First-principles data

We ran HSE06@PBE on CdTe (I-4m2) (under +0.75% of biaxial strain in the (001) plane) and found that its calculated widest gap near the Fermi level is 1.454 eV and its calculated gap between filled and empty levels is 1.454 eV. In the lab, unstrained CdTe (sphalerite, F-43m) shows a band gap of 1.5 eV (at Γ).